First-principles data

[HSE06 hybrid DFT] PbSnSSe (R3m), (11-20) surface, 8.4 Å film: calculated smallest direct gap = 1.574 eV
[DFT-LDA] orthorhombic NbMoAs2 (Imm2), (100) facet, 8.3 Å film: mean distance to the nearest neighbour = 2.510 Å, distance between the film's outermost nuclei = 7.108 Å, shortest distance between two atoms = 2.474 Å
[DFT (PBE)] trigonal Na2LiF3 (P-3m1), (10-10) facet, 8.2 Å film: ionization energy = 6.82 eV
[MACE-MPA-0 (machine-learned potential)] CaPdPb (P-62m), neutral Pd vacancy (next to 3 Ca and 6 Pb), 27-atom cell, from the pure elements: defect formation energy = 1.10 eV